{"compound": "GaCo6Fe5", "space_group": "Immm", "system": "(001) face, 6.0 Å thick film", "method": "PBEsol", "mean distance to the nearest neighbour [Å]": 2.395, "distance between the film's outermost nuclei [Å]": 4.026, "shortest distance between two atoms [Å]": 2.365}